DFT results

CaCo2P2 (I4/mmm), (100) surface, 5.7 Å film
functional: r2SCAN
net moment: 0.0 μB/atom

NiBr2 (R-3m, no. 166), sheet, 1 layer
functional: LDA (VWN)
net moment: 0.7 μB/atom

MnCo2Ni (Pmm2), (110) surface, 8.2 Å film
functional: r2SCAN+rVV10
net moment: 2.0 μB/atom

RhCo (100) surface (C2/m, no. 12), 16.6 Å film
functional: PBEsol
net moment: 1.1 μB/atom